PBEsol run on tetragonal C₂Hf₃N (I4/mmm) finished: average DOS within approximately ±0.4 eV of the Fermi level = 0.200 states/eV per atom
vdW-DF-C09 run on rhombohedral AgCuLi₄Sb₂(112̄0) surface (R3m), t_film = 6.9 Å (remark: doubtful: the gap is so narrow that the bands may be crossed or inverted) finished: calculated bandgap energy = 0.1 eV
PBE0 run on monoclinic GeN₈Si₅ (Pm) finished: calculated maximum bandgap in the neighbourhood of the Fermi energy = 6.435 eV, calculated E_LUMO − E_HOMO = 6.435 eV
PBEsol run on RuPt (P4/mmm), Pd substituting for Pt, under -1.6% of biaxial strain in the (001) plane, 25% Pd (remark: doubtful: the k-mesh, or the interpolation on it, may be too coarse) finished: unit-cell parameter c = 3.926 Å, average nearest-neighbor distance at the 12-coordinate dopant site = 2.696 Å, change in cell volume per atom = -0.266 %
PBE run on c-S₂Ti(001) surface, t_film = 7.2 Å finished: ⟨dNN⟩ = 2.352 Å, vertical distance between the film's topmost and bottommost nuclei = 5.337 Å, shortest nearest-neighbor distance = 2.313 Å
LDA run on SiP, sheet finished: E_vac − E_VBM = 5.9 eV
PW91 run on orthorhombic AuRbS(100) surface (Cmcm), t_film = 16.5 Å finished: EA = 2.3 eV
PBEsol run on orthorhombic NbO₄Sc(100) surface (Pmn2₁), t_film = 8.5 Å finished: EA = 3.3 eV
PBE run on CoNiSi2 (Pmn21), (100) surface, 6.3 Å film finished: work function φ = 4.7 eV
PBEsol run on cubic Cl₃FRb₄ (Pm3̄m) (remark: doubtful: the cell and its end members may not have kept one structure) finished: energy relative to the composition-weighted average of RbF and RbCl in their Fm3̄m forms = 59.84 meV per atom
r2SCAN run on TaW2 (Fmmm), (001) surface, 13.5 Å film finished: work function φ = 4.9 eV
PBEsol run on YAl2 (Fd-3m), Ge substituting for Al, 1 in 16 finished: energy of substitution = -0.3 eV
LDA run on trigonal Mo₂O₉Re (P3̄m1) finished: average DOS within approximately ±0.4 eV of the Fermi level = 0.133 states/eV per atom
PBE+D3(BJ) run on monoclinic MoS₄W (Cm) finished: lattice constant a = 12.15 Å, length of lattice vector b = 3.155 Å, unit-cell parameter c = 5.466 Å, density = 6.541 g/cc, ⟨dNN⟩ = 2.402 Å, angle β between the conventional lattice vectors a and c = 98.63 °
MS2 run on Al₄O₂SeTe, 2D slab (remark: doubtful) finished: EA = 4.1 eV
PBEsol run on monoclinic N₂TaZr(010) surface (C2/m), t_film = 6.1 Å finished: average DOS within approximately ±0.2 eV of the Fermi level = 0.498 states/eV per atom
PBEsol run on tetragonal HfN₃Ti₂ (I4/mmm) finished: volume = 10 Å³ per atom
HSEsol run on 4H-ZnS (P63mc), Ga substituting for Zn (site 2 of 2), under +1.6% of biaxial strain in the (0001) plane, 1 in 16 finished: calculated E_LUMO − E_HOMO = 0.000 eV
LDA run on rock-salt SrO (Fm-3m) finished: lattice constant a = 5.060 Å; vs measured: a = 5.16 Å (rocksalt, 298 K)
HSE06@PBE run on cubic OSSn(001) surface (P2₁3), t_film = 11.5 Å finished: calculated minimum direct band gap = 2.051 eV
AM05 run on hexagonal C₂WZr(112̄0) surface (P6̄m2), t_film = 9.1 Å finished: work function φ = 2.9 eV
PBEsol run on tetragonal GeLi₄O₁₀SiTi₂ (P4̄m2) finished: density = 3.406 g/cc, ⟨dNN⟩ = 1.776 Å, lattice constant a = 6.517 Å, unit-cell parameter c = 4.410 Å, average distance from Ge to its 4 nearest neighbors = 1.752 Å, average distance from Si to its 4 nearest neighbors = 1.643 Å
PBEsol run on monoclinic Ge₂N₄Si (P2₁/m) finished: static εr = 9
PW91 run on rhombohedral In₂O₃(0001) surface, t_film = 9.7 Å (remark: doubtful: it includes the strain energy of another functional's geometry) finished: surface energy = 1.1 J/m2